Q: What does DFT-PBEsol give for Ba<sub>2</sub>Y<sub>2</sub>Ag<sub>2</sub>S<sub>2</sub>Te<sub>3</sub>Se (space group Cm)?
A: The formation energy from the elements is -1.48 eV/atom.

Q: What does DFT-HSE06 give for Ba4AsBr4Cl (space group No. 71)?
A: The formation energy from the elements is -2.25 eV/atom.

Q: What does revTPSS give for BaAs<sub>2</sub>N (space group C2/m) (remark: doubtful: it includes the strain energy of another functional's geometry)?
A: The formation energy from the elements is -0.27 eV/atom.

Task: estimate the DFT-PBEsol result for CsKRbIrH6 (space group F-43m).
Answer: formation energy from the elements -0.38 eV/atom

Q: What does PET-OMAD-S (machine-learned potential) give for In<sub>2</sub>Ga<sub>2</sub>AlP<sub>5</sub> (space group Imm2)?
A: The formation energy from the elements is -0.34 eV/atom.

Task: estimate the r2SCAN+rVV10 result for La2CoSi (space group R3m).
Answer: formation energy from the elements -0.42 eV/atom

Q: What does SevenNet-l3i5 (machine-learned potential) give for LaNi2Sn (space group R-3m)?
A: The formation energy from the elements is -0.51 eV/atom.

Q: What does DFT-r2SCAN give for SiGeO<sub>4</sub> (space group Pnc2)?
A: The formation energy from the elements is -2.28 eV/atom.

Q: What does r2SCAN+D4 give for LiAg<sub>2</sub>BiCl<sub>6</sub> (space group R3)?
A: The formation energy from the elements is -1.16 eV/atom.

Task: estimate the DFT-r2SCAN result for LiFeF<sub>4</sub> (space group Cmmm).
Answer: formation energy from the elements -2.79 eV/atom

Task: estimate the PET-MAD-S 1.6+D3(BJ) (machine-learned potential) result for Ca<sub>2</sub>SF<sub>2</sub> (space group P-3m1).
Answer: formation energy from the elements -3.60 eV/atom

Task: estimate the LAK result for MgHfPd<sub>2</sub> (space group Fm-3m).
Answer: formation energy from the elements -0.61 eV/atom

Task: estimate the DFT-HSE06 result for Ir<sub>4</sub>P<sub>4</sub>TeS<sub>3</sub> (space group R3).
Answer: formation energy from the elements -0.81 eV/atom

Task: estimate the DFT-r2SCAN result for Ti<sub>3</sub>C<sub>2</sub> (space group R-3m).
Answer: formation energy from the elements -0.90 eV/atom

Task: estimate the DFT-r2SCAN result for BaIr<sub>2</sub>Ni (space group R3m).
Answer: formation energy from the elements -0.18 eV/atom

Q: What does DFT-r2SCAN give for NbTa<sub>2</sub>C<sub>2</sub> (space group R-3m)?
A: The formation energy from the elements is -0.74 eV/atom.